CsCuRhCl6 (C2) by r2SCAN+rVV10 -> hole effective mass at 2° from the normal to the bc plane 12 m_0, m_h* along b 12 m_0, hole effective mass at 2 degrees from the crystallographic c direction 34 m_0
AcRh(AsO4)2 (C2/m) by r2SCAN -> m_h* along b 2.2 m_0, hole effective mass along [100] 2.6 m_0
NdSBr (P2_1/c) by r2SCAN+rVV10 -> hole eff. mass (c direction) 0.39 m_0, m_h* along b 5.1 m_0, effective hole mass m_h along the reciprocal axis a* 41 m_0
Ba2YWO6 (P42/m) by r2SCAN+U -> basal-plane hole effective mass 6.4 m_0, hole eff. mass (c direction) 1.9 m_0
Ba2ZnGe2OS6 (P-42_1m) by r2SCAN -> basal-plane hole effective mass 2.2 m_0, hole eff. mass (c direction) 17 m_0
MgSO3 (R-3) by r2SCAN -> basal-plane hole effective mass 6.9 m_0, hole eff. mass (c direction) 4.3 m_0
K3TiF8 (Cmcm) by r2SCAN -> hole eff. mass (c direction) 4.6 m_0
In2TeSe2 (C2/m) by r2SCAN+rVV10 -> m_h* along b 0.16 m_0, hole effective mass m_h* normal to the (001) plane 1.6 m_0, hole effective mass along [100] 9.8 m_0
Ga-jadeite (NaGaSi2O6) by r2SCAN -> m_h* along b 2.7 m_0, hole effective mass at 10 degrees from the crystallographic c direction 3.2 m_0, hole effective mass at 10° from the normal to the bc plane 12 m_0
CaMo2O4 (Cmcm) by r2SCAN+U -> hole eff. mass (c direction) 2.5 m_0, hole effective mass along [100] 6.3 m_0, m_h* along b 20 m_0
C16H10HgN4O2 (P-1) by r2SCAN+rVV10 -> m* of holes at 5° from the a-axis 0.74 m_0, effective hole mass along a direction 12 degrees from the crystallographic b axis 3.4 m_0, m* of holes at 2° from the normal to (001) 42 m_0
MnFeGaO4 (Imma) by r2SCAN+U -> hole effective mass along [100] 0.64 m_0, hole eff. mass (c direction) 1.7 m_0, m_h* along b 5.6 m_0
HgTc2O8 (P-3m1) by r2SCAN+rVV10 -> basal-plane hole effective mass 2.4 m_0, hole eff. mass (c direction) 6.4 m_0
Mg2SnCl6 (P-31m) by r2SCAN+rVV10 -> basal-plane hole effective mass 1.4 m_0, hole eff. mass (c direction) 0.62 m_0
W2NCl8 (P-1) by r2SCAN+U+rVV10 -> hole effective mass at 8 degrees from the crystallographic c direction 1.6 m_0, hole effective mass m_h* at 7° from the b* axis 6.2 m_0, m* of holes at 5° from the a-axis 28 m_0
C20H13BrO2S (P-1) by r2SCAN+rVV10 -> hole effective mass at 10 degrees from the crystallographic c direction 2.3 m_0, hole mass m_h at 8 degrees from [110] 10 m_0, hole mass m_h at 15 degrees from [1−10] 24 m_0